First-principles data

corundum-type In2O3 (space group R-3c), -1% biaxial strain in the (0001) plane / DFT-PBE / lowest zone-centre optic mode frequency (negative when imaginary): 118.2 1/cm
rock-salt aluminum nitride, +2% uniaxial strain along [111], other dimensions held / PBEsol+D3 / lowest zone-centre optic mode frequency (negative when imaginary): 462.7 1/cm